{"compound": "dissociation of adsorbed Ta(HCl)NCl3 to adsorbed TaNCl3 and HCl on N-terminated ε-TaN(10-11)", "method": "RPBE//rev-vdW-DF2", "remark": "a reactant or product has no intact minimum; the top lies below the separated reactants or products", "forward barrier Ea,fwd, referenced to the adsorbed reactant [eV]": -0.05}
{"compound": "(0001)-oriented LaF3 surface", "system": "ligand transfer F* + HBr → Br* + HF, which hands Br to a top La atom (originally bonded to 9 F), 1.33 nm² cell", "method": "rev-vdW-DF2//r²SCAN+rVV10", "remark": "r2SCAN+rVV10 missed its lab check on barriers; a lower path may exist; a more strongly bound state lies off this path", "effective activation energy Ea,eff (largest uphill climb from any state to a later one, desorption included) [eV]": 0.47}
{"compound": "polar orthorhombic (Pca21) ZrO2 with C on 1.56% of the anion sites and compensating vacancies on 1.56% of the O sites", "system": "stress-free, Zr32CO62 cell", "method": "r²SCAN+rVV10", "remark": "not checked against measurements", "direction-averaged optical permittivity": 5.20}
{"compound": "amorphous 3:1:2 indium-gallium-zinc oxide", "system": "O atom (bonded to 1 In, 2 Ga and 1 Zn; 3.70 Å from the defect) at interstitial H (charge -1; as a hydroxyl; nearest metals Ga at 2.4 Å, Ga at 2.5 Å, In at 2.6 Å, In at 2.7 Å and Zn at 3.2 Å)", "method": "DFT-r2SCAN", "remark": "such values missed their lab check; a learned potential made the glass; it may ionize in a larger cell; metals trap two of the electrons, and in HSE06 such forms are almost never as stable as charge +1", "¹⁷O C_Q [MHz]": -2.79, "electric-field-gradient (EFG) asymmetry η": 0.80}
{"compound": "amorphous indium-zinc oxide (2:1 In:Zn)", "system": "nearest metal to an H on metal at an O vacancy holding one H (charge -1; with two electrons trapped on metals)", "method": "r²SCAN ΔSCF", "remark": "not checked against measurements; a learned potential made the glass; without the cell's charged background, about 0.2 eV higher per unit of positive charge; most sites may ionize in a larger cell; some sites aren't minima in HSE06; some sites include a lasting rearrangement of the glass; most sites are probably less stable than at charge +1", "Zn 2p XPS binding-energy shift from the element's average in the defect-free film (lowest of 8 sites occupied by Zn) [eV]": 0.00, "maximum ΔEB(Zn 2p) over 8 Zn-occupied sites, referenced to the mean for Zn in the defect-free film [eV]": 0.40}
{"compound": "superlattice of alternating (001) layers of perovskite BaTiO3 and BaZrO3", "system": "2 and 2 cation planes in turn, stress-free, space group Pnc2, pseudocubic axes a ≤ b", "method": "DFT (LDA)", "remark": "the same calculation in PBEsol on the r2SCAN+rVV10 structure missed its lab check", "ε∞ along a": 5.20, "clamped-ion permittivity along the b axis": 5.20, "optical permittivity ε∞ along c": 5.47}
{"compound": "gadolinium and fluorine co-doped monoclinic ZrO2 (P21/c) with cation-site and anion-site dopant fractions of 12.5% and 6.25% respectively", "system": "stress-free, one quasi-random Zr28Gd4O60F4 cell", "method": "DFT-PBEsol", "remark": "not checked against measurements", "relative energy (polar Pca2_1 phase = 0) [meV per formula unit]": -40.3}
{"compound": "AbC BcA stacking configuration of parallel bilayer MgI2", "system": "sites lettered from the bottom, anions in capitals", "method": "DFT (LDA)", "remark": "not checked against measurements", "absolute VBM position (referenced to the vacuum above) [eV]": -6.434, "conduction band minimum relative to the top vacuum level [eV]": -3.161}
{"compound": "pristine CoO(100) surface", "system": "top Co atom (originally bonded to 5 O) carrying 2 Cl and 2 py (the surface has 2 H on its O atoms; py = pyridine), 1.42 nm² cell", "method": "r²SCAN+rVV10", "remark": "a state may be metastable", "Bader partial charge on the cobalt atom [e]": 1.21, "combined Bader charge of the ligands [e]": -1.31, "distance the Co atom is displaced outwards [Å]": 2.20, "shortest Co–surface bond length [Å]": 1.93, "residual coordination number of the Co atom to the surface": 1}
{"compound": "Ru2Al3", "space_group": "I4/mmm, #139", "system": "vacancy-mediated migration of Sc, on Ru's site, paired with a vacancy of Ru", "method": "DFT-r2SCAN", "remark": "not checked against measurements; a structure wasn't relaxed in its final electronic state; an upper bound; activation energies built on it missed their lab check", "migration barrier within the (001) plane [eV]": 3.14, "upper bound on the 3D migration barrier [eV]": 8.86, "energy of the highest solute–vacancy exchange transition state above the lowest-energy solute–vacancy pair [eV]": 2.52}
{"compound": "pristine (-111) facet of m-HfO2", "system": "N atom (bonded to 2 C and Si) of intact adsorbed SiH(NMe2)3, coverage 0.76 per nm²", "method": "r²SCAN ΔSCF on r²SCAN+rVV10 geometries", "remark": "its lab check passed, but had no case like this", "N 1s core ionization energy (relative to the vacuum level of the surface with no adsorbate, calibrated using one experimental peak) [eV]": 403.37}
{"compound": "4H-SiC(000-1) with one H on each top C atom", "system": "etch step (*Si)3CH + Br(g) → (*Si)3C• + HBr(g) (Br• taking H), 0.98 nm² cell", "method": "r²SCAN+rVV10", "remark": "not checked against measurements; on the hexagonally stacked one of this polytype's two terraces; without the halogen atom's spin-orbit coupling", "reaction energy from the separated reactants to the separated products [eV]": 0.37}